Simulation summary

Q: What does r²SCAN+U give for BiFe(BO3)2 (No. 148)?
A: The volume per atom is 11 Å3/atom.

Task: estimate the HSE06 hybrid DFT result for Ag2PdIrF8 (No. 2).
Answer: calculated Eg 1.7 eV

Task: estimate the r2SCAN meta-GGA result for BiAlSbO6 (P-31c).
Answer: DOS(EF) 0.24 per eV per atom

Task: estimate the r2SCAN meta-GGA result for Ca2EuRuO6 (No. 7).
Answer: oxygen 2p occupation number per atom 5.0 and occupied O 2p band centre relative to the VBM -2.55 eV